Calculated properties

Formula & Space group & Theory & Result \\
\hline
Nb₆WIr intermetallic & Amm2 & r²SCAN & principal EFG component Vzz at the W site -13.3 ×10²¹ V/m²; ηQ(W) 0.02 \\
K₂MoAs₂O₉ & P2₁/c & r²SCAN & principal EFG component Vzz at the Mo site -8.11 ×10²¹ V/m²; ηQ(Mo) 0.84; Mo NQCC (absolute value) 4.31 MHz; maximum molybdenum nuclear quadrupole resonance (NQR) frequency 1.17 MHz \\
yttrium scandium magnesium nitride (Y₂ScMgN) & P4/mmm & r²SCAN & principal EFG component Vzz at the Mg site 0.58 ×10²¹ V/m²; ηQ(Mg) 0.00; Mg NQCC (absolute value) 2.81 MHz; maximum magnesium nuclear quadrupole resonance (NQR) frequency 0.842 MHz; principal EFG component Vzz at the N site -1.49 ×10²¹ V/m²; ηQ(N) 0.00 \\
C₁₃H₉IN₂O₂ & P1̄ & r2SCAN+rVV10 & principal EFG component Vzz at the I site 109 ×10²¹ V/m²; ηQ(I) 0.05; I NQCC (absolute value) 1808 MHz; maximum iodine nuclear quadrupole resonance (NQR) frequency 542 MHz \\
barium calcium cadmium bromide (BaCaCdBr₆) & P3̄1c & r2SCAN+rVV10 & principal EFG component Vzz at the Ba site -0.20 ×10²¹ V/m²; ηQ(Ba) 0.00; Ba NQCC (absolute value) 1.17 MHz; maximum barium nuclear quadrupole resonance (NQR) frequency 0.583 MHz; principal EFG component Vzz at the Ca site 0.188 ×10²¹ V/m²; ηQ(Ca) 0.00 \\
Cs4CuAuP2 & C2/m & r2SCAN+rVV10 & principal EFG component Vzz at the Cs site -7.72 ×10²¹ V/m²; ηQ(Cs) 0.30; Cs NQCC (absolute value) 0.640 MHz; maximum cesium nuclear quadrupole resonance (NQR) frequency 0.136 MHz; principal EFG component Vzz at the Cu site -10.4 ×10²¹ V/m²; ηQ(Cu) 0.14 \\
C₁₀H₈FeN₄O₂ & P1̄ & r2SCAN+rVV10 & principal EFG component Vzz at the Fe site -4.54 ×10²¹ V/m²; ηQ(Fe) 0.35 \\
Ce₄RuPt₃ intermetallic & Pmm2 & r²SCAN & principal EFG component Vzz at the Ru site 9.69 ×10²¹ V/m²; ηQ(Ru) 0.87; Ru NQCC (absolute value) 108 MHz; maximum ruthenium nuclear quadrupole resonance (NQR) frequency 29.1 MHz \\